crystal & case & method & remark & result \\
\hline
the reaction CHC(C)O* → CC(C)O* + H* on Ru(10-15) & - & r2SCAN+rVV10//rev-vdW-DF2 & not checked against measurements & surface reaction energy ΔE, each adsorbate in its own cell -0.03 eV \\
amorphous HfO2 between TiN(001) electrodes with 5.2 more O per nm² & O atom (bonded to 4 Hf at 2.03 to 2.54 Å; 0.2 Å from the defect's centre; 4.2 Å into the amorphous HfO2 from the electrode's outer plane) at an O vacancy (4.2 Å into the amorphous HfO2 from the electrode's outer plane) in a stack & LAK ΔSCF on r2SCAN geometries & atoms' shifts narrowly missed their lab check; one small model of the interface; the stack has a lower, rebuilt form; includes a wider rearrangement of the stack; atoms move off their sites; the defect has rebonded away from its first site; the shift's zero is unsure by a few tenths of an eV & E$_{B}$(O 1s) − ⟨E$_{B}$⟩(O 1s in defect-free amorphous HfO$_{2}$, 3–5.5 Å from the metal) 0.37 eV \\
gas-phase reaction Se(OiPr)2 → SeH(OiPr) + Me2CO & - & PBE0-D3(BJ) & not checked against measurements & 298 K reaction enthalpy 8.9 kJ mol⁻¹; ΔS(298 K, 1 bar) for the reaction 199 J/(mol K) \\
MoI2 adsorbed on Mo/N-terminated β-Mo2N(001) & - & rev-vdW-DF2 & this method missed its lab check; the program warned about an electronic state & formation energy E$_{f}$ with respect to solid molybdenum and gaseous HI and H$_{2}$ -3.08 eV \\
Cl + Re system (two neutral atoms in free space) & lowest-energy electronic solution found, head-on encounter, energy as E$_{CM}$ & scalar-relativistic MP2 & not checked against measurements & distance of closest approach at 300 eV 0.827 Å; distance of closest approach at 1000 eV 0.592 Å; distance of closest approach at 3000 eV 0.4191 Å \\
clean Cu(111) & C atom (in CO; bonded to O, and to 3 Cu of the surface) of the adsorbed product of the step Mo(CO)6 → Mo(CO)5* + CO*, θ = 1.14 nm⁻² & r2SCAN+rVV10 & the product may have lower forms & bond distance R(C–O) 1.17 Å; shortest C–Cu bond length to the surface 2.02 Å; longest C–Cu bond length to the surface 2.04 Å; height relative to the topmost heavy atom of the surface before adsorption 1.5 Å \\
polar Pca2₁ ZrO$_{2}$ containing Mn on 6.25% of cation sites together with compensating O-site vacancies on 3.12% of O sites & zero stress, single Zr$_{30}$Mn$_{2}$O$_{62}$ SQS, single domain, axis 1 ∥ long axis, axis 3 ∥ P (fluorite reference) & HSE & not checked against measurements & elastic tensor component C$_{11}$ 319 GPa; elastic tensor component C$_{22}$ 370 GPa; elastic tensor component C$_{33}$ 378 GPa; elastic tensor component C$_{23}$ 126 GPa; elastic tensor component C$_{13}$ 97 GPa; elastic tensor component C$_{12}$ 123 GPa \\
gas-phase EI fragmentation Ta(SiH$_{3}$)F$_{4}$ + e⁻ → [Ta(SiH$_{3}$)F$_{3}$]⁺ + F + 2e⁻ & - & PBE0-D3(BJ)//ωB97X-D3(BJ) & not checked against measurements & thermodynamic threshold energy at 0 K 13.08 eV \\
gas-phase reaction Ge(NEt2)4 → GeH(NEt2)3 + EtN=CHMe & - & transition-state theory on ωB97M(2)//PBE0-D3(BJ) & not checked against measurements & log10 of the HPL rate constant k∞ in s⁻¹ at 200 °C -19.4; log10 of the HPL rate constant k∞ in s⁻¹ at 300 °C -13.7; log10 of the HPL rate constant k∞ in s⁻¹ at 400 °C -9.6 \\
the reaction CCCCC* → CCC* + C2* on Mo(110) & - & rev-vdW-DF2 & this method missed its lab check & E$_{a}$ from the adsorbed reactant 0.59 eV \\
reaction Pt(MeCp)(CH3)3* → Pt(MeCp)(CH3)2* + CH3* on Si-terminated PtSi(011) (axes b < a < c) & - & RPBE//rev-vdW-DF2 & this method puts whole depositions too far uphill & surface reaction energy ΔE, each adsorbate in its own cell -2.16 eV \\
gas-phase reaction SiBr(CH3)3 → Si(CH2)(CH3)2 + HBr & - & ωB97M(2)//PBE0-D3(BJ) & the same calculation in ωB97M-V missed its lab check on main-group barriers; the saddle lies below the separated products & enthalpy of activation at 298 K for a single step 305.1 kJ mol⁻¹ \\
reaction Co(iPr-dad)2* → Co(iPr-dad)* + iPr-dad* on Si-terminated CoSi2(111) & iPr-dad: 1,4-diisopropyl-1,4-diazabutadiene & harmonic transition-state theory on optB88-vdW//rev-vdW-DF2 & the same calculation in rev-vdW-DF2 missed its lab check on barriers; DFT didn't follow the whole path & log₁₀ of the forward rate constant k$_{f}$ (s⁻¹) at 200 °C 7.8; log₁₀ of the forward rate constant k$_{f}$ (s⁻¹) at 300 °C 8.8; log₁₀ of the forward rate constant k$_{f}$ (s⁻¹) at 400 °C 9.6; log10 of the reverse rate constant in s⁻¹ at 300 °C, per site at unit coverages -15.3; log₁₀ of the surface reaction probability per collision from the gas phase at 300 °C 0.0 \\
dissociation of SiS$_{2}$ into SiS and S in the gas phase & - & ωB97M-V//ωB97X-D3(BJ) & not checked against measurements & bond dissociation energy at 0 K 3.39 eV \\
amorphous Al2O3 with 7.2 OH per nm² & reaction [C6H6N]* + Mo(PhEt)2 → [C6H6N]Mo(PhEt)* + PhEt (Mo(PhEt)2 = bis(ethylbenzene)molybdenum) at a full inhibitor layer of aniline (bound by aniline + OH* → C6H6N* + H2O; 4.5 per nm²), 1.11 nm² cell & rev-vdW-DF2//r2SCAN+rVV10 & not checked against measurements; crowded by its periodic images; from a constrained structure, not a true saddle; one patch of a glass that a learned potential made; the slab has a lower form & barrier height measured from the adsorbed state 4.33 eV \\
antipolar orthorhombic Pbca Hf$_{0.5}$Zr$_{0.5}$O$_{2}$ & in-plane cell vectors of the polar phase's (001) plane scaled by +1% biaxial strain, own orientation of lowest energy, one special quasi-random Hf$_{16}$Zr$_{16}$O$_{64}$ cell & r²SCAN & not checked against measurements & total energy relative to the ferroelectric orthorhombic (Pca2_1) film -14.1 meV per formula unit \\